Compound; Symmetry; Functional; Result
HgAl2Se3; C2/m; r²SCAN+rVV10; "d_NN(Al–Se) 2.36 Å; d_NN(Hg–Al) 2.69 Å"
PdNb₄Se₈; P6₃/mmc; r²SCAN; "d_NN(Nb–Se) 2.58 Å; d_NN(Pd–Se) 2.61 Å"
Sr₂LaZn₂; P4/mbm; r²SCAN; "Zn–Zn nearest-neighbor distance 2.51 Å; d_NN(La–Zn) 3.15 Å; d_NN(Sr–Zn) 3.51 Å"
tetragonal caesium azide; -; r²SCAN; "N–N nearest-neighbor distance 1.18 Å; d_NN(Cs–N) 3.29 Å"
LiBaCoF₆; P2₁/c; r²SCAN+U; "d_NN(Co–F) 1.84 Å; d_NN(Li–F) 1.88 Å; d_NN(Ba–F) 2.64 Å"
Y2CBi; R-3m; r²SCAN; "d_NN(Y–C) 2.51 Å; d_NN(Y–Bi) 3.32 Å"
Ti₄GaSb; P4/mcc; r²SCAN; "Ti–Ti nearest-neighbor distance 2.65 Å; d_NN(Ti–Ga) 2.69 Å; Sb–Sb nearest-neighbor distance 2.72 Å"
LaB₂C; Pbam; r²SCAN; "d_NN(B–C) 1.60 Å; d_NN(La–C) 2.73 Å"
Y₂NiPt; Pmc2₁; r²SCAN; "d_NN(Ni–Pt) 2.66 Å; d_NN(Y–Ni) 2.90 Å; d_NN(Y–Pt) 2.92 Å"
C₁₂H₁₅O₂S₄Sb; P-1; r²SCAN+rVV10; "d_NN(H–C) 1.08 Å; d_NN(C–O) 1.31 Å; C–C nearest-neighbor distance 1.39 Å; d_NN(C–S) 1.66 Å; d_NN(Sb–C) 2.17 Å"
Co2Ni5Pd4; C2/m; r²SCAN; "Ni–Ni nearest-neighbor distance 2.39 Å; Co–Co nearest-neighbor distance 2.42 Å; d_NN(Co–Pd) 2.53 Å; d_NN(Ni–Pd) 2.53 Å"
Rb₅GaBr₆; C2/m; r²SCAN+rVV10; "d_NN(Ga–Br) 3.23 Å; d_NN(Rb–Br) 3.37 Å"
CdBeSe₂; P-4m2; r²SCAN; "d_NN(Be–Se) 2.29 Å; d_NN(Cd–Se) 2.62 Å"
Ta₃Nb₆Mo; P2₁/m; r²SCAN; "d_NN(Nb–Mo) 2.77 Å; Nb–Nb nearest-neighbor distance 2.79 Å; d_NN(Ta–Nb) 2.82 Å"
CaSc₂Ni₂; P4/mbm; r²SCAN; "d_NN(Sc–Ni) 2.68 Å; d_NN(Ca–Ni) 2.97 Å"
ZrW₄Mo₅; P4/mmm; r²SCAN; "d_NN(W–Mo) 2.70 Å; d_NN(Zr–Mo) 2.88 Å"